Calculations on cleavage through a sheet of Cr on Co sites in the (0001) plane of Co in P63/mmc (4.78 Cr atoms/nm² (1 per 4 primitive surface cells), charge-neutral supercell, cleaved between atomic layers 1.98 Å apart) with r²SCAN+rVV10 on rescaled PBEsol geometries (remark: the same calculation in PBEsol missed its lab check) yield a change in relaxed cleavage energy per chromium atom (energy of segregation from the crystal to the cleaved surface, negative means embrittlement) of -0.11 eV and a relative change in relaxed W_sep vs. the pure crystal of -1.7 %.